Computed values

Within r²SCAN+rVV10, tetragonal (P42/nmc) ZrO2 with Mg on 3.12% of the cation sites and W on 3.12% of the cation sites (stress-free, one quasi-random Zr30MgWO64 cell) is found to have an average QTAIM atomic charge of Mg of 1.77 e, an average QTAIM atomic charge of Zr of 2.69 e, an average QTAIM atomic charge of W of 3.14 e and an average QTAIM atomic charge of O of -1.34 e.
CH3C(CH)C(CH)CH3/Ru(10-11) was studied in rev-vdW-DF2 (remark: this method missed its lab check), where its formation energy relative to CH4(g) and H2(g) equals 3.40 eV.
wurtzite GaN with 50% Sc on the cation sublattice ((0001) thin film under +3% biaxial strain, one quasirandom Ga24Sc24N48 supercell) was studied in r²SCAN+rVV10, where its average QTAIM atomic charge of Ga equals 1.63 e, its average QTAIM atomic charge of Sc equals 1.90 e and its average QTAIM atomic charge of N equals -1.77 e.
Within LC-ωPBE-D3(BJ)/SMD//B3LYP-D4, the aqueous cleavage of the Si-N bond of SiF3-N(SiH3)2 (a cluster model of silicon nitride) by water (helped by F⁻) (3 further explicit waters, etchant at 1 mol/L, associative path) (remark: this method missed its lab check) is found to have a Gibbs free energy of the fourth intermediate (adduct) relative to the separated reactants at 25 °C of -19.3 kJ/mol, a free-energy difference at 25 °C (fifth intermediate, an adduct, minus separated reactants) of 14.8 kJ/mol and a Gibbs energy ΔG of the post-reactive complex relative to the reactants at infinite separation (25 °C) of -29.2 kJ/mol.
naldrettite (Pd2Sb) (r2SCAN-relaxed structure, a < c < b) was studied in r²SCAN+SOC, where its ballistic conductance per unit area across the (001) plane equals 0.248 ×10¹⁵ S/m², its ballistic conductance per unit area across the (100) plane equals 0.280 ×10¹⁵ S/m², its ballistic conductance per unit area across the (010) plane equals 0.254 ×10¹⁵ S/m², its ballistic conductance per unit area across the (110) plane equals 0.280 ×10¹⁵ S/m², its ballistic conductance per unit area across the (101) plane equals 0.274 ×10¹⁵ S/m² and its ballistic conductance per unit area across the (011) plane equals 0.253 ×10¹⁵ S/m².
Ru diffusion via vacancies in nickel monoaluminide in #221 (substituting for Ni, as a complex with a vacant Ni site) was studied in DFT (r2SCAN) (remark: this method missed its lab check), where its Q at fixed vacancy concentration equals 3.54 eV.
Gd,F-codoped polar orthorhombic ZrO2 (Pca2₁) with Gd on 6.25% of cation sites and F on 3.12% of anion sites (at zero stress, one Zr30Gd2O62F2 SQS realization, spatially uniform switching, roles of polar and spacer layers exchanged) was studied in DFT (r2SCAN) (remark: the same calculation in r2SCAN+rVV10 missed its lab check; real films switch at far lower fields), where its intrinsic E_c from the steepest slope of the path (forward) equals 8.8 MV/cm and its intrinsic coercive field from max. dE/dP along the path, backward switching equals 4.9 MV/cm.
Within r²SCAN-D4//ωB97X-D3(BJ), gaseous Ga(CF3)3 (name: tris(trifluoromethyl)gallium) (remark: not checked against measurements) is found to have an adiabatic ionization energy of 9.98 eV, a vertical electron affinity EA_v of 1.51 eV, an AEA of 2.35 eV and an anion vertical electron detachment energy (VEDE) of 3.37 eV.